DFT results

W₂AgPt (Pmm2) by PBEsol → D(E) averaged from about 0.2 eV below to about 0.2 eV above EF 0.514 states/eV per atom, average vF 4.170 10⁵ m/s